Computed values

Compound & Space group & System & Theory & Remark & Result \\
\hline
F-terminated Si(100)-(2×1), one F per dimer atom & - & etch step (*Ge)SiF3 + *Ge-F → *Ge + *Ge + SiF4(g) (SiF4 leaving, with a neighbour's F; once the site has reacted with 2 F2; Ge in place of three of the site's Si neighbours), 1.18 nm² slab cell & r2SCAN+rVV10 & - & zero-point-energy contribution to the activation barrier -0.01 eV; zero-point correction to the reaction energy to the separated products -0.02 eV \\
free-standing (101) slab of polar orthorhombic (Pca21) HfO2 with 4 cation layers & - & polar along c, both faces bare & r2SCAN+rVV10 & not checked against measurements & average bond length d_avg of O coordinated to 2 metal atoms at the surface with positive polarization charge 1.99 Å; mean Bader charge q_B of μ_2-O at the surface on the positive side of the polarization -1.26 e; average bond length d_avg of O coordinated to 3 metal atoms at the surface with positive polarization charge 2.13 Å; mean Bader charge q_B of μ_3-O at the surface on the positive side of the polarization -1.32 e \\
amorphous MoO3 with 4.1 OH/nm² (model of the native oxide on Mo) & - & reaction Mo(cht)(CO)3 → Mo(cht)(CO)2* + CO (Mo(cht)(CO)3 = tricarbonyl(cycloheptatriene)molybdenum), in-plane cell area 1.46 nm² & rev-vdW-DF2//r2SCAN+rVV10 & r2SCAN+rVV10 missed its lab check on barriers; an electron probably moves on adsorption; from a constrained structure, not a true saddle; one patch of a glass that a learned potential made & transition-state energy relative to the adsorbed state 0.41 eV \\
amorphous InGaZnO4 & - & O atom (neighbours Ga at 1.86 Å (which has 4 O), Zn at 1.98 Å (4 O), Zn at 2.01 Å (3 O); 3.25 Å from the defect) at an O vacancy (charge +1; the missing O was bonded to 2 Ga and 2 Zn; nearest metals Ga at 1.6 Å, Zn at 1.9 Å, Zn at 2.4 Å, Ga at 2.4 Å and Zn at 3.5 Å) & LAK on r2SCAN geometries & not checked against measurements; a learned potential made the glass; this form is never the stable one in HSE06 & ¹⁷O isotropic hyperfine coupling constant -44.8 MHz; smallest-magnitude principal value of the ¹⁷O hyperfine tensor -35.7 MHz; ¹⁷O HFC tensor principal value of intermediate magnitude -35.9 MHz; largest-magnitude ¹⁷O A-tensor principal component -62.8 MHz \\
hydroxylated (-111) surface of monoclinic ZrO2, with 4.5 bridging OH groups per nm² & - & reaction C3H9OSi* + H2O → C3H10OSi + OH* at a full inhibitor layer of (dimethylamino)trimethylsilane (bound by SiMe3(NMe2) + H* → SiC3H9* + C2H7N; 3.0 per nm²), in-plane cell area 1.33 nm² & rev-vdW-DF2//r2SCAN+rVV10 & r2SCAN+rVV10 missed its lab check on layers' densities and losses; a higher saddle may lie on the way & transition-state energy relative to the adsorbed state 0.84 eV; TS energy relative to separated reactants 0.15 eV \\
gas-phase reaction CuH → Cu + H & - & - & ωB97M(2)//PBE0-D3(BJ) & not checked against measurements & BDE at 298 K 271.2 kJ mol⁻¹ \\
polar orthorhombic (Pca21) Hf0.5Zr0.5O2 with Mg on 3.12% of the cation sites and compensating vacancies on 1.56% of the O sites & - & (001) film at -3% biaxial strain, one quasi-random Zr16Hf15MgO63 cell, uniform polarization reversal with the polar and spacer layers swapping roles & DFT-PBEsol & not checked against measurements & energy barrier for polarization reversal 62.0 meV per formula unit; energy difference between the reversed and initial states at fixed dopant positions 28.1 meV per formula unit; switched charge density along c divided by two (P_s) 59.2 μC/cm² \\
PhEt adsorbed on Ru(10-11) & - & PhEt: ethylbenzene & r2SCAN+rVV10//rev-vdW-DF2 & the same calculation in rev-vdW-DF2 missed its lab check & adsorption energy (negative values indicate binding) -3.26 eV; formation energy w.r.t. CH4(g) + H2(g) 5.31 eV \\
Br2 adsorbed on fluorinated α-Al2O3(0001), with 15.3 bridging F per nm² & - & coverage 0.73 per nm², intact & HSE06-D3//r2SCAN+rVV10 & not checked against measurements & E_ads (negative for stable adsorption) -0.30 eV \\
H abstraction from adsorbed SiHOC(CH3)(CHC(CH3)(O)), giving SiOC(CH3)(CHC(CH3)(O))* + H*, on Mo(111) & - & - & optB88-vdW//rev-vdW-DF2 & not checked against measurements & reaction energy with each species adsorbed separately -0.24 eV \\
gas-phase dissociative ionization e⁻ + SnCl2(NCMe) → SnCl(NCMe) + Cl⁺ + 2 e⁻ & - & NCMe: acetonitrile & ωB97M-V//ωB97X-D3(BJ) & not checked against measurements & thermodynamic energy threshold E_thr at 0 K 17.07 eV \\
MgPd5P & P4/mmm & after r2SCAN structural relaxation & r2SCAN+SOC & - & product of bulk resistivity and electron mean free path for current along a, with constant mean free path 22.0 ×10⁻¹⁶ Ω m²; c-axis ρ₀λ figure of merit in the constant-mean-free-path approximation 14.0 ×10⁻¹⁶ Ω m²; ρλ product (constant mean free path, from the direction-averaged conductivity) 18.4 ×10⁻¹⁶ Ω m² \\
HfCl4/hydroxylated bixbyite In2O3(111), bridging OH density 3.4 nm⁻² & - & coverage 0.56 per nm², reacted: split into HfCl3 (on In and O) and Cl (on In), 1 Hf-Cl bond opened & RPBE-D3//r2SCAN+rVV10 & not checked against measurements; other products may be lower & energy of reactive adsorption from the gas phase, negative for exothermic adsorption -2.64 eV \\
gas-phase reaction AlMe2(iBu) → AlHMe2 + Me2C=CH2 & - & - & transition-state theory on CCSD(T)//PBE0-D3(BJ) & not checked against measurements & log10 of the high-pressure-limit rate constant in s⁻¹ at 200 °C -0.3; log10 of the high-pressure-limit rate constant in s⁻¹ at 300 °C 2.0; log10 of the high-pressure-limit rate constant in s⁻¹ at 400 °C 3.6 \\
amorphous indium-zinc oxide (1:3 In:Zn) & - & O atom (bonded to 2 In and 2 Zn at 1.92 to 2.17 Å), melt-quench model no. 2, without defects & HSE06 on r2SCAN geometries & such values missed their lab check; a learned potential made the glass & NQCC C_Q for ¹⁷O -2.25 MHz \\
HF-mediated Si–N bond scission in the SiCN model cluster Si(CH3)(NH2)2-NHSiH3 in water & - & with 3 extra explicit water molecules and 1 M etchant, via an associative route & ωB97M-V/C-PCM//B3LYP-D4 & this method missed its lab check & G(INT3, adduct) − G(separated reactants) at 25 °C -37.9 kJ mol⁻¹; free energy of the fourth transition state (forming the Si–F bond) with respect to the isolated reactants at 25 °C -2.6 kJ mol⁻¹; G(INT4, adduct) − G(separated reactants) at 25 °C -37.2 kJ mol⁻¹; Gibbs energy change from the separated reactants to the fifth intermediate (adduct) at 25 °C 13.7 kJ mol⁻¹; Gibbs energy of the sixth transition state relative to the separated reactants (H transfer, 25 °C) 11.9 kJ/mol; ΔG(INT6) vs. separated reactants (adduct, 25 °C) -0.8 kJ mol⁻¹ \\